Calculated properties

Crystal, System, Method, Remark, Transition-state energy relative to the isolated neutral dangling bond and gas-phase H2S [eV]
Ge dangling bond backed by two Si and one Ge near the interface of SiO2 on relaxed Si0.5Ge0.5(001), "0.9 Å into the Si0.5Ge0.5 from interface 1, total charge 0, reaction: Ge• + H2S → Ge-SH + H", DFT-r2SCAN, "one path at one site in one model; the released atom ends up bonded, not free; the top is that of the reactants' approach, before the bond breaks; r2SCAN's zero-point terms may not suit the hybrids; not checked against measurements", 0.95